DFT results

compound, space group, system, method, result
trigonal palladium(II) metaarsenate, #162, -, HSE06+D3, volume 10 Å³ per atom
Tl4WO5, P21, -, r²SCAN, volume 25 Å³ per atom
orthorhombic MgBe2H6, #72, -, HSE06, calculated band gap 6.3 eV
hexagonal FrSrSb, #194, -, r2SCAN+rVV10, density 6.01 g/cm³; energy above competing phases 124 meV/atom
rhombohedral Tl3CrWCl9, #160, -, r²SCAN, largest atomic moment 2.54 μB; magnetisation 0.00 T; lead of parallel spins over the best other order -205 meV per magnetic atom
triclinic LiClO4·H2O, #1, -, "G0W0 from r2SCAN, before the exciton", "calculated band gap by G0W0, before the exciton 10.09 eV"
tetragonal K2BaCoO4, #121, -, r2SCAN+U, volume 18 Å³ per atom
cubic Ni2ZnAl, #225, -, the RPA on formation and cohesion (on PBEsol's orbitals), formation energy by the RPA -0.41 eV per atom
hexagonal Tl2Cd2Te3, #194, -, r²SCAN, formation energy -0.4 eV per atom
orthorhombic Mg(NH2)Br, #20, -, r2SCAN+rVV10, formation energy -1.0 eV per atom
yavapaiite-type BaTi(PO4)2, -, -, r²SCAN, density 3.74 g/cm³; energy above competing phases -46 meV/atom; cohesive energy 5.99 eV/atom
orthorhombic LiTl2TaS4, #40, -, PBE, formation energy -0.8 eV per atom
monoclinic Zr2CoP, #11, treated as non-magnetic, r²SCAN, calculated band gap 0.0 eV
orthorhombic Ba5Rh5Ga, #38, -, r²SCAN, density 6.63 g/cm³; cohesive energy 3.95 eV/atom; states at Fermi level 0.53 per eV per atom
tetragonal Fe7As, #139, -, r²SCAN, largest atomic moment 2.79 μB; magnetisation 2.25 T; size of the spin polarisation at Fermi level 30 %; lead of parallel spins over the best other order 65 meV per magnetic atom
triclinic ordered BiBr0.5Cl2.5, #1, -, PBE, volume 42 Å³ per atom